First-principles data

When Ta_{Sc} in B1 ScS (substitution level 1/16) is calculated with DFT-HSE06, the energy of substitution is 3.51 eV.
We ran DFT (LDA) on Pt5Ru3 (110) (P4/mmm, tetragonal) (3.8 Å thin film) (remark: doubtful: it includes the strain energy of another functional's geometry) and found that its E_surf is 2.93 J/m^2.
When neutral Cu_{Al} in AlGaCu (P4/nmm, tetragonal) (24 atoms per supercell, pure elements as reference) is calculated with DFT-r2SCAN (remark: doubtful), the ΔEf is 0.86 eV.
When FeTa5 (110) (P4/mmm, tetragonal) (6.7 Å thin film) is calculated with HISS (remark: doubtful), the work function is 4.78 eV.
When Al2Ga2InYN6 (C2, monoclinic) is calculated with DFT-PBEsol, the mean In–neighbor distance (4 nearest neighbors) is 2.155 Å and the mean Y–neighbor distance (4 nearest neighbors) is 2.198 Å.
We ran DFT-r2SCAN on Ta_{Ca} in Cu2CaO3 (Pmmn, orthorhombic) (substitution level 1/8) and found that its length of lattice vector a is 4.285 Å, its b lattice parameter is 9.732 Å, its c-axis lattice parameter is 3.500 Å, its avg. dopant–NN distance (6 neighbors) is 2.015 Å and its lattice volume change on a per-atom basis is 0.062 %.
We ran DFT-PBEsol on Cd_{Mg} in half-Heusler NiMgSb (F-43m, cubic) (12.5% Cd-doped) and found that its density of states within about 0.4 eV of the Fermi energy is 0.464 states/eV per atom.
We ran DFT-r2SCAN on GaAl4Pt (P4/mmm, tetragonal) and found that its density of states within about 0.4 eV of the Fermi energy is 0.251 states/eV per atom.
We ran DFT-HSE06 on neutral V_{Mo} (site 4 of 4) in Mo6NbTi (Amm2, orthorhombic) (32 atoms per supercell, pure elements as reference) (remark: doubtful: it includes the strain energy of another functional's geometry) and found that its ΔEf is 3.72 eV.
We ran DFT-r2SCAN on GaIn2NSb2 (11-20) (P3m1, trigonal) (10.3 Å thin film) and found that its VBM depth below vacuum is 4.56 eV.
We ran DFT-PBEsol on La4P4SeS3 (Pmn21) and found that its electron effective mass m* is 0.33 m_e.
When Mo2V (001) (C2/m, monoclinic) (13.1 Å thin film) is calculated with DFT-HSE06 (remark: doubtful: it includes the strain energy of another functional's geometry), the E_surf is 3.18 J/m^2.